DFT results

1. Rb₃Cd₂Br₃Cl₄ (Immm, no. 71): r2SCAN+rVV10 shifted to the HSE06 gap E_onset (direct absorption, α = 1/μm) 3.63 eV, computed onset–gap separation (E_onset − E_gap) 0.51 eV, E_onset (direct absorption, α = 10/μm) 5.43 eV, α at 589 nm (direct transitions only) 0.00 per μm, η_max of an ideal 0.5 μm thick solar cell (direct transitions only) 0.6 %
2. La₄BiTe₂S (P2/m, no. 10): r2SCAN+rVV10 interband contribution to ε_2 at 0.5 eV 36, interband contribution to ε_2 at 0.75 eV 25, interband contribution to ε_2 at 1 eV 12, interband contribution to ε_2 at 1.25 eV 5.8, interband contribution to ε_2 at 1.5 eV 3.7, interband contribution to ε_2 at 2 eV 4.3
3. Sc₄CSe₂S (P2/m, no. 10): r2SCAN reflectance (λ = 450 nm) 30 %, reflectance (λ = 550 nm) 29 %, reflectance (λ = 633 nm) 26 %, reflectance (λ = 650 nm) 26 %
4. BaLuCuTe2Se (Cmcm): HSE06 computed electronic band gap 1.26 eV
5. Sr2NdTaO6 (P21/c): r2SCAN hole eff. mass (26° from [101]) 4.8 m₀, m*_h,b 5.5 m₀, hole eff. mass (9° from [10−1]) 7.2 m₀
6. BaPu2Cl8 (P-1): r2SCAN+rVV10 net spin moment 0.91 μB/atom
7. Hf₃VMn₈ (Cm, no. 8): r2SCAN Hf 5d PDOS per atom integrated over occupied states 3.3, occupied Hf 5d band centre relative to E_F -2.08 eV, V 3d PDOS per atom integrated over occupied states 3.8, occupied V 3d band centre relative to E_F -1.59 eV, Mn 3d PDOS per atom integrated over occupied states 5.7, occupied Mn 3d band centre relative to E_F -2.84 eV
8. Rb₃TiSe₃ (C2/m, no. 12): r2SCAN+rVV10 EFG tensor eigenvalue V_zz for Ti 6.00 ×10²¹ V/m², Ti quadrupolar asymmetry parameter η_Q 0.75, absolute value of eQV_zz/h at the titanium nucleus 35.9 MHz, highest-frequency Ti NQR line 7.23 MHz
9. C₃₂H₂₈N₄NiO₈ (P-1, no. 2): r2SCAN+rVV10 m*_e (∥ layers) 2.5 m₀, electron DOS effective mass 4.3 m₀, conduction-band effective DOS at room temperature 2.2e+20 cm^-3, splitting between the lowest CB and the next like-spin CB 0.45 eV, separation between E_c↑ and E_c↓ 0.00 eV, m_dh* 11 m₀
10. AmICl (Pnma, no. 62): r2SCAN+rVV10 m*_h,b 22 m₀
11. Rb₃Sr₂PaS₆ (C2/m, no. 12): r2SCAN+rVV10 EFG tensor eigenvalue V_zz for Sr 3.24 ×10²¹ V/m², Sr quadrupolar asymmetry parameter η_Q 0.10, absolute value of eQV_zz/h at the strontium nucleus 23.9 MHz, highest-frequency Sr NQR line 3.97 MHz, EFG tensor eigenvalue V_zz for Pa 5.79 ×10²¹ V/m², Pa quadrupolar asymmetry parameter η_Q 0.04
12. SrAg₂Zn₃ (P6/mmm, no. 191): r2SCAN EFG tensor eigenvalue V_zz for Zn 4.01 ×10²¹ V/m², Zn quadrupolar asymmetry parameter η_Q 0.68, absolute value of eQV_zz/h at the zinc nucleus 11.8 MHz, highest-frequency Zn NQR line 3.30 MHz